monoclinic BiSbSn2Te5(010) surface (No. 8), 9.3 Å film
functional: PET-OMat-S (machine-learned potential)
surface energy: 0.15 J m-2

tetragonal CsCuF3 (No. 127)
functional: SevenNet-0 (machine-learned potential)
lowest zone-center optical phonon frequency (negative if imaginary): -35.05 cm⁻¹